DFT results

1. net deposition reaction NiCl2 (g) + 1⁄2 N2H4 (g) -> Ni (s) + 1⁄2 N2 (g) + 2 HCl (g): rev-vdW-DF2 (remark: this method missed its lab check, putting depositions too far uphill) electronic reaction energy -1.53 eV, reaction free energy with each gas at 1 bar (200 °C) -2.23 eV, reaction free energy with each gas at 1 bar (300 °C) -2.33 eV, reaction free energy with each gas at 1 bar (400 °C) -2.43 eV
2. the reaction Ru(C6H6)(chd)(g) + 3/2 HCHO(g) → Ru(s) + C6H6(g) + 3 C2H2(g) + 3/2 CO(g) + 5/2 H2(g), chd: 1,3-cyclohexadiene: RPBE//rev-vdW-DF2 (remark: this method missed its lab check, putting depositions too far uphill) electronic reaction energy 5.80 eV, reaction free energy with each gas at 1 bar (200 °C) 1.10 eV, reaction free energy with each gas at 1 bar (300 °C) 0.28 eV, reaction free energy with each gas at 1 bar (400 °C) -0.55 eV
3. overall reaction 5 Ti(C6H6)2(g) + 3 SiH3N(CH3)2(g) → Ti5Si3(s) + 10 C6H6(g) + 3 CH3NCH2(g) + 6 H2(g): optB88-vdW//rev-vdW-DF2 (remark: this method missed its lab check, putting depositions too far uphill) electronic reaction energy -1.66 eV, reaction free energy with each gas at 1 bar (200 °C) -8.97 eV, reaction free energy with each gas at 1 bar (300 °C) -10.37 eV, reaction free energy with each gas at 1 bar (400 °C) -11.76 eV
4. reaction ScCp3(g) + 3/2 [AlI3]2(g) + 6 H2(g) → Al3Sc(s) + 3 CpH(g) + 9 HI(g): rev-vdW-DF2 (remark: this method missed its lab check, putting depositions too far uphill) electronic reaction energy 11.05 eV, reaction free energy with each gas at 1 bar (200 °C) 8.06 eV, reaction free energy with each gas at 1 bar (300 °C) 7.48 eV, reaction free energy with each gas at 1 bar (400 °C) 6.91 eV
5. reaction Hf(N(CH3)2)3Cp(g) + (CH3)3CNH2(g) → HfN(s) + CpH(g) + CH3C(CH2)CH3(g) + 5/2 HN(CH3)2(g) + 1/2 CH3NCH2(g): RPBE//rev-vdW-DF2 (remark: this method missed its lab check, putting depositions too far uphill) electronic reaction energy 0.48 eV, reaction free energy with each gas at 1 bar (200 °C) -1.93 eV, reaction free energy with each gas at 1 bar (300 °C) -2.39 eV, reaction free energy with each gas at 1 bar (400 °C) -2.84 eV
6. the reaction MoCp(CO)2(NO)(g) + 8/3 O3(g) → Mo(s) + 4 CO2(g) + 3 CO(g) + 5/2 H2(g) + 1/2 N2(g): optB88-vdW//rev-vdW-DF2 (remark: this method missed its lab check, putting depositions too far uphill) electronic reaction energy -17.98 eV, reaction free energy with each gas at 1 bar (200 °C) -22.55 eV, reaction free energy with each gas at 1 bar (300 °C) -23.40 eV, reaction free energy with each gas at 1 bar (400 °C) -24.24 eV
7. reaction Sc(Me-amd)3(g) + 1/3 Si3H8(g) → ScSi(s) + 3 C2H4(g) + 6 HCN(g) + 35/6 H2(g), Me-amd: N,N'-dimethylacetamidinate: rev-vdW-DF2 (remark: this method missed its lab check, putting depositions too far uphill) electronic reaction energy 14.39 eV, reaction free energy with each gas at 1 bar (200 °C) 3.63 eV, reaction free energy with each gas at 1 bar (300 °C) 1.74 eV, reaction free energy with each gas at 1 bar (400 °C) -0.14 eV
8. reaction Pt(CH3)2(CO)2(g) + HCOOH(g) → Pt(s) + CO2(g) + 2 CO(g) + 2 CH4(g): r2SCAN+rVV10//rev-vdW-DF2 (remark: this method missed its lab check, putting depositions too far uphill) electronic reaction energy -0.79 eV, reaction free energy with each gas at 1 bar (200 °C) -2.65 eV, reaction free energy with each gas at 1 bar (300 °C) -3.00 eV, reaction free energy with each gas at 1 bar (400 °C) -3.35 eV
9. net deposition reaction WCl5 (g) + 5⁄2 H2O (g) -> W (s) + 5⁄4 O2 (g) + 5 HCl (g): optB88-vdW//rev-vdW-DF2 (remark: this method missed its lab check, putting depositions too far uphill) electronic reaction energy 7.03 eV, reaction free energy with each gas at 1 bar (200 °C) 4.94 eV, reaction free energy with each gas at 1 bar (300 °C) 4.60 eV, reaction free energy with each gas at 1 bar (400 °C) 4.26 eV
10. reaction Ir(hfac)(CO)2(g) + 5/2 H2(g) → Ir(s) + 2 CF3CHO(g) + 2 CO(g) + CH4(g), hfac: hexafluoroacetylacetonate: r2SCAN+rVV10//rev-vdW-DF2 (remark: this method missed its lab check, putting depositions too far uphill) electronic reaction energy 0.97 eV, reaction free energy with each gas at 1 bar (200 °C) -0.47 eV, reaction free energy with each gas at 1 bar (300 °C) -0.80 eV, reaction free energy with each gas at 1 bar (400 °C) -1.12 eV
11. reaction Co(Me-amd)2(g) + 3/2 chd(g) → Co(s) + 13/2 C2H4(g) + 4 HCN(g), Me-amd: N,N'-dimethylacetamidinate, chd: 1,3-cyclohexadiene: optB88-vdW//rev-vdW-DF2 (remark: this method missed its lab check, putting depositions too far uphill) electronic reaction energy 7.32 eV, reaction free energy with each gas at 1 bar (200 °C) 0.54 eV, reaction free energy with each gas at 1 bar (300 °C) -0.71 eV, reaction free energy with each gas at 1 bar (400 °C) -1.95 eV
12. reaction 2 Ni(iPr-dad)2(g) + 3/2 [AlCl3]2(g) → Ni2Al3(s) + 8 CH3CCH(g) + 8 HCN(g) + 15/2 H2(g) + 9 HCl(g), iPr-dad: 1,4-diisopropyl-1,4-diazabutadiene: RPBE//rev-vdW-DF2 (remark: this method missed its lab check, putting depositions too far uphill) electronic reaction energy 33.41 eV, reaction free energy with each gas at 1 bar (200 °C) 7.97 eV, reaction free energy with each gas at 1 bar (300 °C) 3.51 eV, reaction free energy with each gas at 1 bar (400 °C) -0.97 eV
13. reaction Hf(CH3O)(MeCp)2(CH3)(g) + SiH3CH3(g) → HfSi(s) + 2 cyclo[C(CH2)CHCHCHCH](g) + HCHO(g) + 2 H2(g) + 2 CH4(g): optB88-vdW//rev-vdW-DF2 (remark: this method missed its lab check, putting depositions too far uphill) electronic reaction energy 4.89 eV, reaction free energy with each gas at 1 bar (200 °C) 1.29 eV, reaction free energy with each gas at 1 bar (300 °C) 0.63 eV, reaction free energy with each gas at 1 bar (400 °C) -0.02 eV
14. reaction RhCp(CO)2(g) + 11/12 O3(g) → Rh(s) + 3/4 CpH(g) + 5/4 CO2(g) + 2 CO(g) + 1/4 H2O(g): RPBE//rev-vdW-DF2 (remark: this method missed its lab check, putting depositions too far uphill) electronic reaction energy -5.60 eV, reaction free energy with each gas at 1 bar (200 °C) -7.22 eV, reaction free energy with each gas at 1 bar (300 °C) -7.54 eV, reaction free energy with each gas at 1 bar (400 °C) -7.85 eV
15. the reaction Ti(N(CH3)2)4(g) + 2 SiH3Cl(g) → TiSi2(s) + 2 HN(CH3)2(g) + 2 CH3NCH2(g) + 2 H2(g) + 2 HCl(g): r2SCAN+rVV10//rev-vdW-DF2 (remark: this method missed its lab check, putting depositions too far uphill) electronic reaction energy 4.07 eV, reaction free energy with each gas at 1 bar (200 °C) 0.75 eV, reaction free energy with each gas at 1 bar (300 °C) 0.10 eV, reaction free energy with each gas at 1 bar (400 °C) -0.54 eV
16. reaction ZrCl4(g) + 4 SiH2I2(g) → ZrSi2(s) + 2 SiCl2(g) + 4 H2(g) + 8 I(g): RPBE//rev-vdW-DF2 (remark: this method missed its lab check, putting depositions too far uphill) electronic reaction energy 16.62 eV, reaction free energy with each gas at 1 bar (200 °C) 11.98 eV, reaction free energy with each gas at 1 bar (300 °C) 11.04 eV, reaction free energy with each gas at 1 bar (400 °C) 10.10 eV
17. reaction 19 Mo2N(s) + MoH2Cp2(g) → 10 Mo2C(s) + 19 MoN(s) + 6 H2(g): RPBE//rev-vdW-DF2 (remark: this method missed its lab check, putting depositions too far uphill) electronic reaction energy -4.32 eV, reaction free energy with each gas at 1 bar (200 °C) -7.15 eV, reaction free energy with each gas at 1 bar (300 °C) -7.49 eV, reaction free energy with each gas at 1 bar (400 °C) -7.81 eV
18. 5 MoI4(g) + 3 SiCl4(g) + 6 H2(g) → Mo5Si3(s) + 10 I2(g) + 12 HCl(g): rev-vdW-DF2 (remark: this method missed its lab check, putting depositions too far uphill) electronic reaction energy 10.70 eV, reaction free energy with each gas at 1 bar (200 °C) 5.87 eV, reaction free energy with each gas at 1 bar (300 °C) 4.90 eV, reaction free energy with each gas at 1 bar (400 °C) 3.95 eV
19. the reaction 2 Cu(hfac)(cod)(g) → Cu(s) + Cu(hfac)2(g) + 2 cod(g), cod: 1,5-cyclooctadiene, hfac: hexafluoroacetylacetonate: r2SCAN+rVV10//rev-vdW-DF2 (remark: this method missed its lab check, putting depositions too far uphill) electronic reaction energy 0.88 eV, reaction free energy with each gas at 1 bar (200 °C) 0.06 eV, reaction free energy with each gas at 1 bar (300 °C) -0.10 eV, reaction free energy with each gas at 1 bar (400 °C) -0.26 eV
20. reaction 4 Al(CH3CH(CH2)CH3)3(g) + ZrCpCl3(g) → ZrAl3(s) + AlCl3(g) + 8/3 CH3CH(CH3)CH3(g) + 28/3 CH3C(CH2)CH3(g) + 5/3 CH3CCH(g) + 5/2 H2(g): optB88-vdW//rev-vdW-DF2 (remark: this method missed its lab check, putting depositions too far uphill) electronic reaction energy 7.81 eV, reaction free energy with each gas at 1 bar (200 °C) -2.09 eV, reaction free energy with each gas at 1 bar (300 °C) -3.92 eV, reaction free energy with each gas at 1 bar (400 °C) -5.74 eV
21. reaction Cu(hfac)(cod)(g) → Cu(s) + 41/4 C(s) + CO2(g) + 7/4 CH4(g) + 6 HF(g), cod: 1,5-cyclooctadiene, hfac: hexafluoroacetylacetonate: r2SCAN+rVV10//rev-vdW-DF2 (remark: this method missed its lab check, putting depositions too far uphill) electronic reaction energy -5.52 eV, reaction free energy with each gas at 1 bar (200 °C) -11.06 eV, reaction free energy with each gas at 1 bar (300 °C) -12.12 eV, reaction free energy with each gas at 1 bar (400 °C) -13.16 eV
22. reaction NiCp(NO)(g) + 5/2 [AlH(CH3)2]2(g) → NiAl(s) + AlCp(g) + 3 Al(CH3)3(g) + HCHO(g) + 3 H2(g) + 1/2 N2(g): RPBE//rev-vdW-DF2 (remark: this method missed its lab check, putting depositions too far uphill) electronic reaction energy 0.17 eV, reaction free energy with each gas at 1 bar (200 °C) -3.48 eV, reaction free energy with each gas at 1 bar (300 °C) -4.16 eV, reaction free energy with each gas at 1 bar (400 °C) -4.84 eV
23. reaction Ti(CH3CH(CH3)O)4(g) + 2 Al(CH3)3(g) → TiAl(s) + Al(CH3CH(CH3)O)(CH3)2(g) + 5/6 CH3CH2CH3(g) + 13/6 CH3CHCH2(g) + 1/3 CH3CCH(g) + 3 CO(g) + 6 H2(g): r2SCAN+rVV10//rev-vdW-DF2 (remark: this method missed its lab check, putting depositions too far uphill) electronic reaction energy 11.73 eV, reaction free energy with each gas at 1 bar (200 °C) 3.76 eV, reaction free energy with each gas at 1 bar (300 °C) 2.40 eV, reaction free energy with each gas at 1 bar (400 °C) 1.03 eV